Calculated properties

We ran HISS on an N dangling bond (backed by two Si) with S in place of the N near the interface of nitrided SiO2 on Si0.75Ge0.25(110) strained to Si (0.2 Å into the Si0.75Ge0.25 from interface 2) (remark: one site in one model; shallow levels aren't counted) and found that its q (E_VBM ≤ E_F ≤ E_CBM, Si0.75Ge0.25) is 0.00 e.